- β-silicon nitride, Zr(Si), zero net charge: HSE06 hybrid DFT (remark: its small supercell probably lowers the symmetry) on-site force constant of Zr along the softest direction 26.2 eV/Å², intermediate principal on-site spring constant k_mid of zirconium 33.0 eV/Å², largest eigenvalue of the on-site force-constant matrix of Zr 40.2 eV/Å²
- zincblende Ge0.5Si0.5, Zr(Si), ordered host, charge-neutral defect with zirconium relaxed off-center: DFT (PBEsol) (remark: from a small supercell, whose images affect the defect strongly) on-site force constant of Zr along the softest direction 4.8 eV/Å², intermediate principal on-site spring constant k_mid of zirconium 14.7 eV/Å², largest eigenvalue of the on-site force-constant matrix of Zr 14.7 eV/Å²
- c-boron nitride, Zr(B), net charge +1 e: r2SCAN meta-GGA direction-independent on-site spring constant k of zirconium 41.6 eV/Å²
- bixbyite indium sesquioxide, Zr(In), In site with C2 symmetry, charge state +1: DFT (PBEsol) on-site force constant of Zr along the softest direction 19.9 eV/Å², intermediate principal on-site spring constant k_mid of zirconium 21.4 eV/Å², largest eigenvalue of the on-site force-constant matrix of Zr 21.4 eV/Å²
- germanium (Ge), Zr(Ge), charge q = 0, with off-site relaxation of Zr: HSE06 hybrid DFT (remark: from a small supercell, whose images affect the defect strongly) on-site force constant of Zr along the softest direction 4.8 eV/Å², intermediate principal on-site spring constant k_mid of zirconium 15.8 eV/Å², largest eigenvalue of the on-site force-constant matrix of Zr 15.8 eV/Å²
- 4H-silicon carbide in P63mc, Zr(C), 4H polytype, C k site, charge state +1, 1 unpaired electron, Zr relaxed off-site: HSE06 hybrid DFT (remark: from a small supercell, whose images affect the defect strongly) on-site force constant of Zr along the softest direction 17.9 eV/Å², intermediate principal on-site spring constant k_mid of zirconium 21.7 eV/Å², largest eigenvalue of the on-site force-constant matrix of Zr 39.6 eV/Å²
- monoclinic gallia, Zr(Ga), octahedral Ga site, +1 charge state: DFT (PBEsol) on-site force constant of Zr along the softest direction 18.0 eV/Å², intermediate principal on-site spring constant k_mid of zirconium 23.3 eV/Å², largest eigenvalue of the on-site force-constant matrix of Zr 27.9 eV/Å²